First-principles data

We ran r2SCAN on Ag2O8Te3 (P-1) and found that its bulk modulus B is 50 GPa.
We ran r2SCAN on ordered Ba0.5Sr0.5TiO3 (Fm-3m) and found that its bulk modulus B is 185 GPa.